DFT results

Q: What does PBEsol + Boltzmann transport give for bcc Mo(110) with 8.0 F atoms per nm², deposited at random and annealed (mean of 2 samples, 112 Å² surface cell) (remark: the same calculation in r2SCAN missed its lab check)?
A: The non-specularity 1 − p of electron scattering (0 if specular) is 0.583, the ⟨Δρ·d⟩ per surface, average over current directions, thick film is 5.98 μΩ cm nm, the thickness-normalised excess resistivity Δρ·d for one surface of a thick film, current in the [001] direction is 6.59 μΩ cm nm and the thickness-normalised excess resistivity Δρ·d for one surface of a thick film, current in the [1-10] direction is 5.37 μΩ cm nm.

Task: estimate the transition-state theory on optB88-vdW//r²SCAN+rVV10 (no better than guessing on published processes) result for the initial uptake of RuO4 after the inhibitor trimethoxy(phenyl)silane (100 Pa; a full layer wherever it stays) on clean TiN(100) vs. a-SiO₂ with 4.1 OH/nm² (precursor supplied at 10 Pa) (remark: r2SCAN+rVV10 missed its lab check on sticking probabilities; first steps on ideal surfaces, not a film's selectivity; one patch of a glass that a learned potential made; the slab has a lower form; this approach missed its lab check on selectivity; uptake on TiN(100) may be too high).
Answer: log10 of the uptake rate on TiN(100) over that on SiO₂ at 250 °C 6.0 and log10 of the uptake rate on TiN(100) over that on SiO₂ at 350 °C 6.0

Q: What does r²SCAN+rVV10//PBE0-D3(BJ) give for the gas-phase reaction Al(N(CH3)2)Cl2 → Al(N(CH3)2)Cl + Cl (remark: not checked against measurements)?
A: The molar enthalpy of reaction at 298 K is 486.9 kJ mol⁻¹.

Q: What does r²SCAN+rVV10 give for the reaction O-H* + Si(nPr)(OMe)3 → O-Si(nPr)(OMe)2* + MeOH (Si(nPr)(OMe)3 = trimethoxy(propyl)silane) on OH-terminated amorphous HfO₂ (6.7 OH nm⁻²) (1.19 nm² supercell) (remark: one patch of a glass that a learned potential made)?
A: The H–O separation at the saddle point for the bond that forms is 1.19 Å, the Si–O separation at the saddle point for the bond that forms is 1.64 Å, the O–H separation at the saddle point for the bond that breaks is 1.24 Å, the Si–O separation at the saddle point for the bond that breaks is 1.88 Å, the lower bound for the imaginary normal-mode frequency of the first-order saddle point is 472 cm⁻¹ and the ZPE correction to the transition-state energy, relative to the separated reactants is 0.02 eV.

Q: What does HSE06 ΔSCF on r²SCAN geometries give for an O atom (neighbours Zn at 1.89 Å (which has 3 O), Zn at 1.99 Å (4 O), Zn at 2.09 Å (4 O), In at 2.17 Å (5 O); 2.84 Å from the defect) at an O vacancy holding one H (charge +1; as H on metal; the missing O was bonded to 1 In, 1 Ga and 1 Zn; nearest metals Ga at 1.8 Å, In at 2.1 Å, Zn at 2.4 Å, In at 3.2 Å and Zn at 3.3 Å) in amorphous In-Ga-Zn-O (In:Ga:Zn = 4:2:3) (remark: not checked against measurements; a learned potential made the glass; without the cell's charged background, about 0.2 eV higher per unit of positive charge)?
A: The ΔBE(O 1s) relative to the O mean in the defect-free film is 0.10 eV.

Task: estimate the scalar-relativistic CCSD(T) result for a free pair of neutral calcium and scandium atoms (lowest state found, referenced to the free atoms) (remark: not checked against measurements).
Answer: interaction potential at an internuclear distance of 2.6 Å 0.902 eV and interaction potential at an internuclear distance of 2.8 Å 0.716 eV

Task: estimate the HSE06 on r²SCAN geometries result for an O atom (bonded to 2 In and 1 Ga; 2.81 Å from the defect) at an O vacancy holding one H (charge +1; as H on metal; the missing O was bonded to 2 Ga and 2 Zn; nearest metals Ga at 1.8 Å, Ga at 1.9 Å, Zn at 2.6 Å, Zn at 3.3 Å and Zn at 3.6 Å) in low-density a-InGaZnO₄ model with ρ = 5.24 g·cm⁻³ (remark: such values missed their lab check; a learned potential made the glass).
Answer: ¹⁷O NMR quadrupolar coupling parameter C_Q 4.85 MHz

Task: estimate the ωB97M-V//ωB97X-D3(BJ) result for the gas-phase dissociative electron attachment e⁻ + TeH(SiMe3) → TeH⁻ + SiMe3 (remark: not checked against measurements).
Answer: thermochemical threshold E_th(0 K) 0.97 eV

Q: What does r²SCAN+rVV10 give for the band of the scissor of CH2 bonded to C and Si (one mode per cell) at the reacting site after the step O-H* + Si(nPr)Cl3 → O-Si(nPr)Cl2* + HCl on α-cristobalite SiO₂(101) surface with 4.9 single silanol groups per nm² (cell area 1.6 nm²) (remark: such values missed their lab check in r2SCAN+rVV10; the product may have lower forms)?
A: The band position (harmonic approximation) is 1423 cm⁻¹ and the vibrational wavenumber in the harmonic approximation with hydrogen exchanged for deuterium is 1052 cm⁻¹.

Q: What does r²SCAN-D4//PBE0-D3(BJ) give for the gas-phase reaction SiF3(OtBu) → SiF3(OH) + Me2C=CH2 (remark: not checked against measurements)?
A: The one-step enthalpy of the transition state relative to the reactants at 298 K is 183.5 kJ mol⁻¹.

Q: What does PBEsol give for the band of the C-C stretch of CH3 bonded to C (one mode per cell) at the reacting site after the step O-H* + Hf(MeCp)2Me(OMe) → O-Hf(MeCp)2(OMe)* + CH4 on hydroxylated α-Al₂O₃(0001) (15.3 bridging OH/nm²) (cell area 1.4 nm²) (remark: such values missed their lab check in r2SCAN+rVV10; the product may have lower forms)?
A: The band position (harmonic approximation) is 630 cm⁻¹.

Task: estimate the HSE06 result for free-standing 1T-PtSe₂ monolayer with an H interstitial inside the layer (remark: not checked against measurements).
Answer: binding energy of the free neutral atom to the sheet (positive if bound) 1.29 eV

Q: What does RPBE give for Re on Al's site in theta-CuAl2 in I4/mcm (remark: not checked against measurements)?
A: The lowest eigenvalue of the elastic dipole tensor (positive for lattice expansion) is -6.9 eV, the P_2, elastic dipole tensor eigenvalue with P_1 ≤ P_2 ≤ P_3 (positive for expansion) is -2.8 eV and the largest principal value of the elastic dipole tensor (positive for lattice expansion) is -0.4 eV.

Task: estimate the ωB97X-V result for the TS of MoCl₅(g) + Si(NH₂)₄(g) → Mo(NHSi(NH₂)₃)Cl₄(g) + HCl(g) (doublet path; second reactant: a molecular model of an amino group; surface modeled: silicon nitride) (remark: another of the model's groups binds in the highest saddle, which may lie too low).
Answer: length of the forming H–Cl bond 1.76 Å and Mayer bond order of the forming H-Cl bond 0.41

Q: What does LAK on r²SCAN geometries give for an O atom (bonded to 3 Ga; 2.78 Å from the defect) at an O vacancy (charge +2; the missing O was bonded to 2 In and 1 Ga; nearest metals Ga at 2.1 Å, In at 2.4 Å, In at 2.7 Å, Ga at 3.0 Å and Ga at 3.4 Å) in In-Ga-O in the amorphous phase (In:Ga at. ratio 1:2) (remark: such values missed their lab check; a learned potential made the glass)?
A: The ¹⁷O NMR quadrupolar coupling parameter C_Q is 5.68 MHz.

Q: What does RPBE//r²SCAN+rVV10 give for the reaction F(g) → F(surface) on initially bare Al(100), after adsorbing 25.1 F per nm² (1.27 nm² cell) (remark: r2SCAN+rVV10 missed its lab check; a rebuilt layer, which a real surface needn't reach)?
A: The mean reaction energy between zero coverage and this coverage is -5.34 eV.

Task: estimate the LAK on r²SCAN geometries result for an O atom (bonded to 2 Ga and 1 Zn; 3.71 Å from the defect) at interstitial H (charge -1; as H on metal; nearest metals In at 1.8 Å, Ga at 2.7 Å, In at 2.9 Å, Ga at 3.3 Å and Ga at 3.7 Å) in amorphous In-Ga-Zn oxide (In:Ga:Zn = 2:2:1) (remark: such values missed their lab check; a learned potential made the glass; usually not the lowest form at this charge; includes a lasting rearrangement of the glass).
Answer: ¹⁷O NMR quadrupolar coupling parameter C_Q 5.06 MHz

Task: estimate the rev-vdW-DF2 result for the reaction CH2C* → CH2* + C* on N-terminated ε-TaN(10-11).
Answer: r‡(C–C), breaking bond 2.63 Å, abs(ν_imag) at the TS, rigid slab 259 cm⁻¹, total net Bader charge of the adsorbed species in the TS geometry -1.71 e and change in forward activation energy on including zero-point energy -0.10 eV

Q: What does HSE06 on r²SCAN+rVV10 geometries give for HfO₂ in the polar orthorhombic phase (space group Pca2_1, No. 29) with uncompensated V_O on 3.12% of O sites (lattice-matched to the (111) plane of the polar phase at -2% biaxial strain, in its own lowest-energy orientation, Hf₃₂O₆₂ supercell) (remark: not checked against measurements)?
A: The E_HOMO − E_HOMO(polar Pca2_1 film), anion-aligned is 0.00 eV and the conduction band edge relative to that of the polar Pca21 film, with levels aligned at the anions is 0.00 eV.

Q: What does PBEsol ΔSCF on r²SCAN+rVV10 geometries give for a surface Si atom (bonded to 3 Si, and to O of the adsorbate; 0.5 Å below the adsorbate-free surface's top heavy atom) beside intact adsorbed iPrOH on Si(100)-p(2×2) (clean, buckled dimers) (surface coverage 0.85 nm⁻²)?
A: The silicon 2p3/2 ionisation energy referred to the adsorbate-free surface's vacuum level after calibration against a single measured line is 105.27 eV and the ΔE_B(Si 2p3/2) relative to the substrate line is 0.92 eV.

Q: What does r²SCAN give for orthorhombic rhodium diselenide (RhSe₂) in Pnma (structure optimized with r2SCAN, axes chosen so that a > c > b) (remark: it has a gap, or nearly one, in some functional, so may be no metal)?
A: The areal ballistic conductance for transport normal to the (111) plane is 0.0477 ×10¹⁵ S/m².

Q: What does ωB97M-V//ωB97X-D3(BJ) give for the electron-attachment-induced cleavage of vapor-phase NbFCl into neutral NbF and the atomic chlorine anion (remark: not checked against measurements)?
A: The thermochemical threshold E_th(0 K) is 1.51 eV.

Task: estimate the PBE0-D3(BJ) result for the gas-phase reaction Mo(OiPr)4 → Mo(OiPr)3 + OiPr (remark: a ground state's spin is unsure).
Answer: reactant Mo-O distance to the leaving group 1.925 Å, total Mayer-Wiberg bond order to the leaving ligand 0.88, relaxed force constant of the dissociating bond 321 N/m, Bader charge of the leaving ligand in the reactant -0.56 e and ΔE_elec for dissociation into unrelaxed fragments 348 kJ mol⁻¹

Task: estimate the r²SCAN-D4//PBE0-D3(BJ) result for the gas-phase reaction Se(iBu)2 → Se(iBu) + iBu.
Answer: bond-breaking enthalpy at 298 K 248.2 kJ mol⁻¹